Calculated properties

amorphous SiO2 surface with Si-CH3 species at an areal density of 4.1 nm⁻², N atom (in a molecule with no bond to the surface; bonded to 2 C and Zr; one of 4 alike) of intact adsorbed Zr(NMe2)4, adsorbed at a surface density of 0.69 × 10¹⁴ per cm² | HSE06 ΔSCF on r2SCAN+rVV10 geometries (remark: not checked against measurements; one small patch, and a learned potential made the glass) | change in N 1s binding energy from that of N bonded to 2 C and Zr in tetrakis(dimethylamino)zirconium vapour -0.67 eV
polar dissociation of an isolated Pt(CO)2(OH2) molecule to Pt(CO)(OH2)⁻ and CO⁺ by electron impact | ωB97M-V//ωB97X-D3(BJ) (remark: not checked against measurements; unsure, as CCSD(T) disagrees) | thermodynamic energy threshold E_thr at 0 K 14.68 eV
a-InGaZnO4, O atom (bonded to 1 In, 1 Ga and 1 Zn; 2.47 Å from the defect) at interstitial H (charge -1; as a hydroxyl; nearest metals Zn at 2.4 Å, Zn at 2.5 Å, In at 2.6 Å, Zn at 3.0 Å and Ga at 3.4 Å) | DFT (r2SCAN) (remark: such values missed their lab check; a learned potential made the glass; metals trap two of the electrons, and in HSE06 such forms are almost never as stable as charge +1) | ¹⁷O quadrupole coupling constant (C_Q) 4.50 MHz | asymmetry parameter of the nuclear quadrupole interaction 0.42
a-Si3N4 with mixed NH2/NH termination (restructured, 2.6 NH2 groups/nm² exchanged for Cl), 1.16 nm² supercell | HSE06//r2SCAN+rVV10 (remark: one patch of a glass that a learned potential made) | E_VBM − E_vac for the upper half of the slab -6.61 eV | conduction band edge of the slab's upper half on the absolute (vacuum) scale -1.30 eV
free-standing (111) slab of polar orthorhombic (Pca21) HfO2 with 3 cation layers, polar c axis, 4 O replaced by 2 F apiece on each surface per 45 Å² cell, faces labeled by the as-cut polarization | r2SCAN+rVV10 (remark: not checked against measurements; the film left that phase as it relaxed, and what it became depends on the search) | cation Bader charge averaged over cation layer 1 (layer 1 at the positive polar face) 2.72 e | cation Bader charge averaged over cation layer 2 (layer 1 at the positive polar face) 2.66 e | cation Bader charge averaged over cation layer 3 (layer 1 at the positive polar face) 2.74 e
a-In–Ga–Zn–O with cation ratio In:Ga:Zn = 1:1:2, In atom (neighbours O at 2.08, 2.09, 2.14, 2.22 and 2.23 Å; nearest metal Zn at 3.04 Å; 4.62 Å from the defect) at an O vacancy holding two H (charge +1; as H2; the missing O was bonded to 2 In and 2 Zn; nearest metals In at 2.1 Å, Zn at 2.3 Å, In at 2.6 Å, Zn at 3.0 Å and Ga at 3.4 Å) | LAK on r2SCAN geometries (remark: a learned potential made the glass; it may ionize in a larger cell; this form is never the stable one in HSE06) | s-projected atomic spin population (PAW sphere) 0.003 electrons | spin-up minus spin-down p occupancy of the atom's PAW sphere 0.000 electrons | d component of the site-projected spin magnetisation (PAW sphere) 0.000 electrons
gas-phase reaction MoHBr4 → MoBr3 + HBr | r2SCAN-D4//PBE0-D3(BJ) (remark: not checked against measurements; the products need a change of spin) | Δ‡H at 298 K (one step) 128.9 kJ/mol
gas-phase reaction Ru(C6H6)(chd) → Ru(C6H6) + chd, chd: 1,3-cyclohexadiene | PBE0-D3(BJ) (remark: not checked against measurements) | reaction enthalpy at 298 K 341.3 kJ/mol | ΔrS at 298 K, 1 bar 197 J/(mol K)
the gas-phase ion-pair formation e⁻ + SnCl2(OEt) → SnCl(OEt)⁺ + Cl⁻ + e⁻ | PBE0-D3(BJ)//ωB97X-D3(BJ) (remark: not checked against measurements) | thermodynamic energy threshold E_thr at 0 K 7.41 eV
second transition state in the aqueous cleavage of the Si-N bond of Si(NH2)2-NH in the ring Si(NH2)2NH(SiH2NH) (a cluster model of silicon nitride) by acid hydrolysis with H3O⁺, 3 further explicit waters, etchant at 1 mol/L, associative path; at this point: H transfer | ωB97M-V/SMD//B3LYP-D4 | Wiberg index of the scissile Si–N bond to the leaving group 0.60 | charge of the central Si in Knizia's intrinsic atomic orbital scheme 1.72 e | leaving N atom charge (IAO) -1.18 e
an isolated pair of neutral He and La atoms, lowest electronic state found, relative to the separate atoms | scalar-relativistic CCSD(T) (remark: not checked against measurements) | V(r = 2.4 Å) 0.316 eV | V(r = 2.6 Å) 0.246 eV | V(r = 2.8 Å) 0.200 eV | V(r = 3 Å) 0.161 eV | V(r = 3.25 Å) 0.120 eV
gaseous TeH(SMe)⁻, doublet, anion of: hydrido(methanethiolato)tellurium | ωB97X-D3(BJ) | center–ligand internuclear distance R(Te–H) 1.653 Å | Te-S internuclear distance 2.910 Å | angle between the Te–H and Te–S bonds 85 degrees
Si(100)-(2×1), with one H on each dimer atom, reaction Si-H* + HfCp2Cl2 → Si-Cl* + HfH(C5H5)2Cl (HfCp2Cl2 = dichlorobis(cyclopentadienyl)hafnium), 1.18 nm² cell, gas at 10 Pa | transition-state theory on rev-vdW-DF2//r2SCAN+rVV10 (remark: this method missed its lab check on sticking probabilities) | Arrhenius activation energy Ea with the adsorbed state as initial state, T = 250 °C 1.24 eV | log10 k_fwd (k_fwd in s⁻¹, adsorbed reactant) at 250 °C 0.2 | common logarithm of the rate coefficient for the reverse process (per second) at 250 °C 7.3 | log10 γ (γ = reaction probability per collision) at 250 °C -13.2
TiN (100), bare, tricarbonyl(trimethylenemethane)ruthenium adsorbed on a full inhibitor layer of pyridine (bound by pyridine → C5H4N* + ½ H2; 4.5 per nm²), surface cell area 1.78 nm² | optB88-vdW//r2SCAN+rVV10 (remark: not checked against measurements; its electronic state is in doubt) | adsorption energy for molecular (undissociated) adsorption, negative if favourable -0.54 eV
surface reaction CH3C(CH)NC_ads → CH3CCH_ads + CN_ads at the Ni/Si-terminated (111) surface of NiSi | optB88-vdW//rev-vdW-DF2 (remark: the same calculation in rev-vdW-DF2 missed its lab check; the surface itself rearranges) | forward barrier Ea,fwd, referenced to the adsorbed reactant 0.68 eV
anatase TiO2 with 1 Ca for Ti and 1 O vacancy in 16 formula units, lowest arrangement found, stress-free, space group P1, the ideal anatase cell's axes a ≤ b | DFT (PBEsol) (remark: not checked against measurements; functionals give different space groups; the cell is polar, so this may be a frozen ferroelectric's response; includes local shifts around the defects) | P_ion (formal charges) 2.0 μC/cm²
unsupported (001) nanosheet comprising 6 cationic layers of t-ZrO2 (P42/nmc), indexed to lattice parameters 3.6, 3.6 and 5.2 Å, peroxo groups on both faces, from 1 added O per 26 Å² cell on each | r2SCAN+rVV10 (remark: the same calculation in HSE06 missed its lab check; the k-mesh can miss a band edge) | ionisation energy I from bulk Ev (mean of top and bottom faces) 8.19 eV
ZrF4(100) in the β phase, ligand transfer F* + Hacac → acac* + HF, which hands acac to a top Zr atom (originally bonded to 6 F), 1.54 nm² supercell | transition-state theory on r2SCAN+rVV10 (remark: this method missed its lab check on barriers; the products lie above the transition state) | log10 of the first-order rate constant in s⁻¹ for reaction of the adsorbed reactant at 150 °C 6.4 | log10 of the first-order rate constant in s⁻¹ for reaction of the adsorbed reactant at 250 °C 7.7 | log10 of the first-order rate constant in s⁻¹ for reaction of the adsorbed reactant at 350 °C 8.5
gaseous Lu(OH), name: hydroxolutetium | binary-encounter-Bethe (BEB) theory on Hartree-Fock orbitals with an ωB97M-V threshold (remark: not checked against measurements; Hartree-Fock's electronic state may differ from DFT's) | Maxwellian electron-impact ionization rate coefficient at Te = 2 eV 1.6e-15 m³/s | Maxwellian electron-impact ionization rate coefficient at Te = 3 eV 6.5e-15 m³/s | Maxwellian electron-impact ionization rate coefficient at Te = 5 eV 2.3e-14 m³/s | Maxwellian electron-impact ionization rate coefficient at Te = 10 eV 7.4e-14 m³/s
amorphous SiOCN with 11% H (modelled as Si40O40N18C10H14), reaction Si-N + H2O → Si-OH + H-N of one molecule with one Si-N bond, at one 1.73 Å bond picked as typical, with the attacked Si bonded to 2 O, 1 N and 1 C, and the leaving N to 3 Si at angles of 116° and 118° to the bond | r2SCAN+rVV10 (remark: this method missed its lab check on reaction energies; the glass is a bond-switching model; the attacked bond doesn't fully break) | ΔrG at 25 °C and gas partial pressures of 1 bar each 1.45 eV | ΔrG at 400 °C and gas partial pressures of 1 bar each 2.11 eV | ΔrG at 900 °C and gas partial pressures of 1 bar each 2.94 eV
clean NiAl(110) slab, Hf atom (bonded to 3 N and 5 C) of intact adsorbed HfCp(NMe2)3, adsorbed at a surface density of 1.08 × 10¹⁴ per cm² | r2SCAN+rVV10 | shortest Hf-N bond distance 2.00 Å | d_max(Hf–N) 2.28 Å | shortest Hf-C bond distance 2.48 Å | d_max(Hf–C) 2.52 Å | height z (z = 0 at the top heavy atom of the adsorbate-free surface) 4.1 Å
vacant O site with NH introduced, near the interface of amorphous HfO2 on amorphous In2O3, z = 5.4 Å into amorphous HfO2, with z = 0 at interface 1 | hybrid DFT (HSE06) (remark: one site in one model; the passivant doesn't stay bonded at the defect) | spin-only total magnetic moment of the supercell, charge state +3 1 Bohr magnetons | highest Hirshfeld atomic spin density, on N, q = +3 0.54 Bohr magnetons
gaseous ZrCp2, name: bis(cyclopentadienyl)zirconium | PBE0-D3(BJ)//ωB97X-D3(BJ) (remark: not checked against measurements) | vertical ionization potential 5.34 eV | adiabatic ionization energy (AIE) 5.25 eV | vertical first electron affinity 0.35 eV | electron affinity (adiabatic) 0.43 eV | vertical electron detachment energy of the anion 0.38 eV
O-site N dopant in amorphous InGaZnO (In/Ga/Zn = 2/1/3), charge 0, with N bonded to Zn at 1.92 Å, Zn at 1.99 Å, In at 2.13 Å, In at 2.36 Å | DFT (r2SCAN) (remark: a learned potential made the glass) | Bader partial charge on that nitrogen -1.21 e